Calculated properties

Task: estimate the RPBE//r2SCAN+rVV10 result for the etch step (*Si)3SiCl + H2O(g) → (*Si)2SiCl(OH) + *SiH (H2O breaking the Si-Si back bond) on H-Si(111) surface with each top Si atom singly terminated (in-plane cell area of 1.15 nm²) (remark: r2SCAN+rVV10 missed its lab check on barriers).
Answer: forward barrier from the adsorbed state 2.31 eV, E_TS (relative to separated reactants) 2.33 eV and ΔE‡_rev 1.65 eV

Q: What does rev-vdW-DF2//r2SCAN+rVV10 give for the reaction O-H* + Si3H8 → O-SiH2(SiH3)* + SiH4 on OH-terminated amorphous SiO2 (4.1 OH nm⁻²) (supercell area of 1.45 nm²) (remark: r2SCAN+rVV10 missed its lab check on barriers; one patch of a glass that a learned potential made; the slab has a lower form)?
A: The activation energy E_a referenced to the adsorbed state is 1.81 eV and the apparent activation energy relative to the separated reactants is 1.17 eV.

Q: What does HSE06-D3(BJ)//r2SCAN+rVV10 give for the reaction Ru(chd)(CO)3 → RuC9H8O3(NH2)* (in which the surface's Si-N bond parts, with what it took from the surface in brackets; Ru(chd)(CO)3 = tricarbonyl(1,3-cyclohexadiene)ruthenium) on amorphous Si3N4 with 4.3 NH2 and 4.3 NH per nm² (1.16 nm² cell) (remark: r2SCAN+rVV10 missed its lab check on barriers; its edge-sharing tetrahedra may be unusually reactive; one patch of a glass that a learned potential made; the slab has a lower form)?
A: The activation energy E_a referenced to the adsorbed state is 1.70 eV and the apparent activation energy relative to the separated reactants is 0.80 eV.